Simulation summary

We ran r2SCAN shifted to the HSE06 gap on TaAmSr2O6 in P21/c and found that its n (λ = 589 nm, E nearly ⊥ ab) is 2.01, its real part of the refractive index at 589 nm with the electric field 3° off the a axis is 2.02 and its index of refraction for b-polarized light (589 nm) is 2.03.

We ran r2SCAN meta-GGA on Ag3Mg9Y in C2/m and found that its position of the reflectivity dip is 610 nm and its dip reflectivity R_dip is 65 %.

We ran r2SCAN meta-GGA on WRhPt4 in Pmmm and found that its electronic DOS at the Fermi energy is 0.69 per eV per atom.

We ran r2SCAN meta-GGA on HfPd2Sb in P4/mmm and found that its absorptive part of the interband relative permittivity at 0.5 eV is 14, its absorptive part of the interband relative permittivity at 0.75 eV is 14, its absorptive part of the interband relative permittivity at 1 eV is 18, its absorptive part of the interband relative permittivity at 1.25 eV is 19, its absorptive part of the interband relative permittivity at 1.5 eV is 20 and its absorptive part of the interband relative permittivity at 2 eV is 28.

When KSbCl6 in C2/c is calculated with r2SCAN+rVV10, the m_h* (∥ a) is 9.7 m_e, the b-axis hole effective mass is 11 m_e and the m_h* (∥ c) is 23 m_e.

When PtCaTeO6 in P312 is calculated with r2SCAN meta-GGA, the bulk modulus K is 115 GPa.

When As2Se2S in P-1 is calculated with r2SCAN+rVV10, the modulus of rigidity (G) is 9.1 GPa, the E is 23.6 GPa, the negative ratio of transverse to axial strain is 0.30, the mass density is 4.26 g/cm3, the bulk modulus −V(∂P/∂V) is 14.0 GPa and the Ranganathan–Ostoja-Starzewski anisotropy index is 15.

We ran r2SCAN meta-GGA on RhPtZn4Ge2 in P-6m2 and found that its average net Bader charge per Rh atom is -0.93 e, its average net Bader charge per Pt atom is -1.28 e, its average net Bader charge per Zn atom is 0.44 e and its average net Bader charge per Ge atom is 0.23 e.